At the LAK on r2SCAN geometries level, an H atom (of a hydroxyl; nearest O at 0.965 and 2.81 Å; its O has Zn at 1.90 Å (which has 4 O), In at 2.42 Å (5 O)) at interstitial H (charge -1; as a hydroxyl; nearest metals Zn at 2.5 Å, In at 2.9 Å, Ga at 3.3 Å, Ga at 3.4 Å and Zn at 3.6 Å) in low-density amorphous InGaZnO4 (4.75 g/cm³) (remark: such values missed their lab check, which had only other elements; a learned potential made the glass; it may ionize in a larger cell; metals trap two of the electrons, and in HSE06 such forms are almost never as stable as charge +1) shows a quadrupole coupling C_Q of ²H of 0.310 MHz and a field-gradient asymmetry η of 0.04. According to r2SCAN, an H atom (of a hydroxyl; nearest O at 0.976 and 2.28 Å; its O has Ga at 1.96 Å (which has 4 O), Ga at 2.20 Å (5 O), In at 2.37 Å (5 O)) at interstitial H (charge -1; as a hydroxyl; nearest metals Ga at 2.5 Å, Ga at 2.6 Å, In at 2.8 Å, Ga at 3.1 Å and Ga at 3.1 Å) in In-Ga-Zn oxide (amorphous, 2:1:1 metal atomic ratio) (remark: such values missed their lab check, which had only other elements; a learned potential made the glass; it may ionize in a larger cell; metals trap two of the electrons, and in HSE06 such forms are almost never as stable as charge +1; includes a lasting rearrangement of the glass) has a quadrupole coupling C_Q of ²H of 0.269 MHz and a field-gradient asymmetry η of 0.01. According to LAK on r2SCAN geometries, an H atom (neighbours In at 1.80 Å (which has 4 O), In at 2.00 Å (6 O); nearest O at 2.35 and 2.35 Å) at interstitial H (charge -1; as H on metal; nearest metals In at 1.8 Å, In at 2.0 Å, Ga at 2.8 Å, In at 3.0 Å and Ga at 3.1 Å) in amorphous indium gallium oxide with an atomic In:Ga ratio of 3:1 (remark: such values missed their lab check, which had only other elements; a learned potential made the glass; usually not the lowest form at this charge) has a quadrupole coupling C_Q of ²H of 0.078 MHz and a field-gradient asymmetry η of 0.04. According to r2SCAN, an H atom (of a hydroxyl; nearest O at 0.992 and 1.81 Å; its O has In at 2.19 Å (which has 5 O), In at 2.34 Å (6 O), In at 2.37 Å (6 O)) at interstitial H (charge -1; as a hydroxyl; nearest metals In at 2.6 Å, In at 2.7 Å, In at 3.0 Å, In at 3.2 Å and In at 3.2 Å) in amorphous In2O3 (remark: such values missed their lab check, which had only other elements; a learned potential made the glass; it may ionize in a larger cell; metals trap two of the electrons, and in HSE06 such forms are almost never as stable as charge +1; includes a lasting rearrangement of the glass) has a quadrupole coupling C_Q of ²H of 0.218 MHz and a field-gradient asymmetry η of 0.08. According to LAK on r2SCAN geometries, an H atom (neighbours Zn at 1.59 Å (which has 3 O), In at 2.18 Å (5 O); nearest O at 2.54 and 2.83 Å) at an O vacancy holding two H (charge 0; as two H on metals; the missing O was bonded to 2 In, 1 Ga and 1 Zn; nearest metals Zn at 1.9 Å, In at 2.2 Å, Ga at 2.3 Å, In at 2.6 Å and Zn at 3.1 Å) in In-Ga-Zn oxide (amorphous, 2:1:2 metal atomic ratio) (remark: such values missed their lab check, which had only other elements; a learned potential made the glass; includes a lasting rearrangement of the glass) has a quadrupole coupling C_Q of ²H of 0.072 MHz and a field-gradient asymmetry η of 0.04. At the r2SCAN level, an H atom (of a hydroxyl; nearest O at 0.972 and 2.40 Å; its O has Ga at 1.85 Å (which has 4 O), Zn at 2.18 Å (5 O)) at interstitial H (charge +1; as a hydroxyl; nearest metals Ga at 2.4 Å, Zn at 2.5 Å, Ga at 3.1 Å, In at 3.2 Å and Zn at 3.7 Å) in In-Ga-Zn oxide (amorphous, 3:2:1 metal atomic ratio) (remark: such values missed their lab check, which had only other elements; a learned potential made the glass) shows a quadrupole coupling C_Q of ²H of 0.283 MHz and a field-gradient asymmetry η of 0.06. At the r2SCAN level, an H atom (neighbours In at 1.73 Å (which has 5 O); nearest O at 2.32 and 2.42 Å) at interstitial H (charge -1; as H on metal; nearest metals In at 1.7 Å, Ga at 2.6 Å, Zn at 2.7 Å, Ga at 2.8 Å and Zn at 3.1 Å) in In-Ga-Zn oxide (amorphous, 2:1:3 metal atomic ratio) (remark: such values missed their lab check, which had only other elements; a learned potential made the glass; usually not the lowest form at this charge; includes a lasting rearrangement of the glass) shows a quadrupole coupling C_Q of ²H of 0.059 MHz and a field-gradient asymmetry η of 0.10. At the HSE06 on r2SCAN geometries level, an H atom (neighbours In at 1.83 Å (which has 5 O), In at 2.16 Å (5 O); nearest O at 2.43 and 2.79 Å) at an O vacancy holding one H (charge +1; as H on metal; the missing O was bonded to 3 In; nearest metals In at 2.0 Å, In at 2.5 Å, Zn at 2.8 Å, In at 2.9 Å and In at 3.3 Å) in In-Ga-Zn oxide (amorphous, 4:2:3 metal atomic ratio) (remark: such values missed their lab check, which had only other elements; a learned potential made the glass) shows a quadrupole coupling C_Q of ²H of 0.054 MHz and a field-gradient asymmetry η of 0.16. According to HSE06 on r2SCAN geometries, an H atom (neighbours Ga at 1.56 Å (which has 4 O), Ga at 2.03 Å (5 O); nearest O at 2.32 and 2.45 Å) at interstitial H (charge -1; as H on metal; nearest metals Ga at 1.6 Å, Ga at 2.0 Å, Ga at 2.4 Å, In at 3.1 Å and Ga at 3.2 Å) in amorphous In-Ga oxide (In:Ga = 1:5) (remark: such values missed their lab check, which had only other elements; a learned potential made the glass; usually not the lowest form at this charge) has a quadrupole coupling C_Q of ²H of 0.069 MHz and a field-gradient asymmetry η of 0.54. At the LAK on r2SCAN geometries level, an H atom (of a hydroxyl; nearest O at 0.972 and 2.22 Å; its O has In at 2.24 Å (which has 5 O), In at 2.33 Å (6 O), In at 2.37 Å (6 O), Zn at 2.49 Å (5 O)) at interstitial H (charge +1; as a hydroxyl; nearest metals Zn at 2.5 Å, In at 2.7 Å, Zn at 2.7 Å, In at 2.8 Å and Zn at 2.8 Å) in In-Ga-Zn oxide (amorphous, 3:1:1 metal atomic ratio) (remark: such values missed their lab check, which had only other elements; a learned potential made the glass) shows a quadrupole coupling C_Q of ²H of 0.277 MHz and a field-gradient asymmetry η of 0.03. At the LAK on r2SCAN geometries level, an H atom (of a hydroxyl; nearest O at 1.006 and 1.63 Å; its O has In at 2.13 Å (which has 5 O), In at 2.21 Å (5 O), In at 2.47 Å (6 O)) at an O vacancy holding two H (charge +2; as one H on metal and a hydroxyl; the missing O was bonded to 3 In; nearest metals In at 2.0 Å, In at 2.3 Å, In at 2.6 Å, In at 2.9 Å and In at 3.3 Å) in amorphous In-Ga-Zn oxide (In:Ga:Zn = 5:1:6) (remark: such values missed their lab check, which had only other elements; a learned potential made the glass) shows a quadrupole coupling C_Q of ²H of 0.177 MHz and a field-gradient asymmetry η of 0.06. According to r2SCAN, an H atom (neighbours Ga at 1.69 Å (which has 4 O), In at 2.03 Å (5 O); nearest O at 2.48 and 2.48 Å) at interstitial H (charge -1; as H on metal; nearest metals Ga at 1.7 Å, In at 2.0 Å, In at 2.7 Å, Ga at 3.0 Å and In at 3.6 Å) in amorphous indium gallium oxide with an atomic In:Ga ratio of 1:1 (remark: such values missed their lab check, which had only other elements; a learned potential made the glass; usually not the lowest form at this charge) has a quadrupole coupling C_Q of ²H of 0.071 MHz and a field-gradient asymmetry η of 0.17. At the LAK on r2SCAN geometries level, an H atom (neighbours Zn at 1.70 Å (which has 3 O), In at 1.91 Å (5 O); nearest O at 2.50 and 2.69 Å) at interstitial H (charge -1; as H on metal; nearest metals Zn at 1.7 Å, In at 1.9 Å, Zn at 2.5 Å, In at 2.9 Å and Zn at 3.2 Å) in In-Ga-Zn oxide (amorphous, 1:1:4 metal atomic ratio) (remark: such values missed their lab check, which had only other elements; a learned potential made the glass; usually not the lowest form at this charge) shows a quadrupole coupling C_Q of ²H of 0.075 MHz and a field-gradient asymmetry η of 0.07. At the r2SCAN level, an H atom (neighbours In at 1.75 Å (which has 3 O); nearest O at 2.56 and 2.70 Å) at an O vacancy holding one H (charge -1; as H on metal; the missing O was bonded to 3 In and 1 Ga; nearest metals In at 2.2 Å, In at 2.2 Å, Ga at 2.6 Å, In at 2.9 Å and In at 3.0 Å) in amorphous In-Ga-Zn oxide (In:Ga:Zn = 4:1:1) (remark: such values missed their lab check, which had only other elements; a learned potential made the glass; metals trap two of the electrons, and in HSE06 such forms are almost never as stable as charge +1; includes a lasting rearrangement of the glass) shows a quadrupole coupling C_Q of ²H of 0.060 MHz and a field-gradient asymmetry η of 0.16. At the HSE06 on r2SCAN geometries level, an H atom (of a hydroxyl; nearest O at 0.977 and 2.03 Å; its O has Zn at 2.09 Å (which has 4 O), In at 2.16 Å (6 O), Zn at 2.18 Å (6 O)) at interstitial H (charge +1; as a hydroxyl; nearest metals Zn at 2.4 Å, Zn at 2.6 Å, In at 2.7 Å, In at 2.7 Å and In at 2.8 Å) in amorphous In-Ga-Zn oxide (In:Ga:Zn = 2:2:1) (remark: such values missed their lab check, which had only other elements; a learned potential made the glass) shows a quadrupole coupling C_Q of ²H of 0.263 MHz and a field-gradient asymmetry η of 0.04. According to r2SCAN, an H atom (of a hydroxyl; nearest O at 1.031 and 1.49 Å; its O has Zn at 1.96 Å (which has 4 O), Zn at 2.03 Å (5 O), Zn at 2.04 Å (4 O)) at interstitial H (charge -1; as a hydroxyl; nearest metals Zn at 2.5 Å, Zn at 2.6 Å, Zn at 2.7 Å, In at 2.8 Å and Zn at 3.0 Å) in amorphous indium zinc oxide with an atomic In:Zn ratio of 1:1 (remark: such values missed their lab check, which had only other elements; a learned potential made the glass; it may ionize in a larger cell; metals trap two of the electrons, and in HSE06 such forms are almost never as stable as charge +1; includes a lasting rearrangement of the glass) has a quadrupole coupling C_Q of ²H of 0.132 MHz and a field-gradient asymmetry η of 0.05.